We ran evGW0 from r²SCAN on triclinic AgAsO3 in P-1 and found that its minimum direct band gap (evGW0) is 3.04 eV. We ran r²SCAN on an isolated Ir impurity in orthorhombic Ti2GeSi3 in C2221 and found that its solution energy of Ir is -0.58 eV, its enthalpy of solution of Ir at saturation is 1.11 eV and its volume change per Ir solute atom is -4.3 Å3. We ran DD-r²SCANH with spin-orbit coupling on triclinic Bi4MgO8 in P-1 and found that its DD-r2SCANH minimum direct gap minus fundamental gap is 0.14 eV. We ran r²SCAN+rVV10 on rhombohedral Sn3GeTe4 in R3m and found that its V/N is 31.2 Å³/atom. When cubic Ta2NbIr in Fm-3m is calculated with r²SCAN, the ΔHf is -0.45 eV atom⁻¹. When hexagonal Ba3Ir(CN)3 in P63/m is calculated with r²SCAN, the V/N is 21.6 Å³/atom. When the (010) surface of SrNb2O4 in Pbcm is calculated with r²SCAN, the electron affinity χ from a semilocal functional is 0.81 eV and the semilocal ionization energy is 2.12 eV. We ran HSE on triclinic SrPt7(SO4)8 in P-1 and found that its total magnetic moment per atom is 0.00 μB/atom. We ran RPBE on rhombohedral Rh3Pd2 in R-3m (remark: on (0001)) and found that its double-layer capacitance (RPBE) is 14.9 μF/cm² and its DFT-RPBE potential of zero charge (pzc) is 0.19 V. We ran r²SCAN+rVV10 on rhombohedral Sc3Te4 in R-3m and found that its ΔHf is -1.35 eV atom⁻¹. When the (100) surface of Ta3MoCo2 in Fmm2 (no spin) is calculated with r²SCAN, the γ_surf is 3.06 J m⁻². When NbGe38Sb7I8 in R3 is calculated with r²SCAN, the m*e along the lightest axis is 1.36 m₀, the electron effective mass in the heaviest direction is 2.27 m₀, the vertical energy gap from the conduction band edge to the next band up is 0.06 eV, the smallest vertical gap to the next band up among states near the conduction band edge is 0.00 eV, the energy of the lowest opposite-spin conduction state above the conduction band minimum is 0.00 eV and the smallest principal effective mass of holes is 1.50 m₀. We ran r²SCAN+rVV10 on NaIrSe2 in R-3m and found that its K0 is 66 GPa. We ran r²SCAN on rhombohedral Ta2Mo5 in R-3m and found that its total magnetic moment per atom is 0.00 μB/atom. We ran r²SCAN on tetragonal RbHf2N3 in I4/mmm and found that its V/N is 15.6 Å³/atom. When tetragonal ScCu2 in I4/mmm is calculated with GGA-PBEsol, the ρ is 6.56 g/cm^3, the E_hull (compound itself excluded from the hull) is -10 meV atom⁻¹ and the DOS(EF) is 0.39 per eV per atom.